1. FrNa2AsS4 (I-42m), +2.25% biaxial strain in the (100) plane, other dimensions held: GGA-PBEsol static dielectric constant 7.8
2. Hg3MgSeTe3 (R3m), +0.8% (0001) biaxial strain: GGA-PBEsol theoretical band gap 0.00 eV
3. SrNiAgZn (R3m): GGA-PBEsol volume 21.0 Å³ per atom
4. Fe6Co4MnNi (C2/m): LDA (remark: doubtful: it includes the strain energy of another functional's geometry) formation energy 0.08 eV per atom
5. CdLi2Se4Si (I-4), [100] axis strained uniaxially by -1.6%: GGA-PBEsol energy relative to the unstrained cell 0.508 meV/atom, uniaxial stress, positive in tension -0.420 GPa
6. Pt (P63/mmc): GGA-PBEsol density of states within about 0.2 eV of the Fermi level 1.753 states/eV per atom, mean Fermi velocity 3.365 10⁵ m/s
7. Au8Mo (I4/mmm): PET-OMat-S (machine-learned potential) lowest optical phonon at the zone centre (negative if imaginary) 52.47 cm⁻¹
8. AuCIrY2 (P4/mmm): HSE formation energy -0.82 eV per atom